First-principles data

Calculations on half-Heusler ZrNiGe [F-43m] (temperature: 300, doping: 20) with r2SCAN meta-GGA yield a Fermi surface complexity factor at 300 K for an electron concentration of 10²⁰ cm⁻³ of 5.1, a peak σS² along the most favorable axis relative to σS² along the least favorable axis at equal n-type doping (300 K) of 1.0, a N_v*K* for holes (p = 10²⁰ cm⁻³, T = 300 K) of 5.3 and a p-type power factor anisotropy at 300 K (best-axis peak over worst-axis value at the same doping) of 1.0.
With r2SCAN meta-GGA, we obtain for ThTe₄ [P4/nbm] (temperature: 300, doping: 20) a Fermi surface complexity factor at 300 K for an electron concentration of 10²⁰ cm⁻³ of 17.3, a peak σS² along the most favorable axis relative to σS² along the least favorable axis at equal n-type doping (300 K) of 23.5, a N_v*K* for holes (p = 10²⁰ cm⁻³, T = 300 K) of 1.0 and a p-type power factor anisotropy at 300 K (best-axis peak over worst-axis value at the same doping) of 3.3.
Calculations on Mg₂CdSb₂ [Ibca] (temperature: 300, doping: 20) with r2SCAN meta-GGA yield a Fermi surface complexity factor at 300 K for an electron concentration of 10²⁰ cm⁻³ of 1.8, a peak σS² along the most favorable axis relative to σS² along the least favorable axis at equal n-type doping (300 K) of 1.6, a N_v*K* for holes (p = 10²⁰ cm⁻³, T = 300 K) of 1.9 and a p-type power factor anisotropy at 300 K (best-axis peak over worst-axis value at the same doping) of 1.1.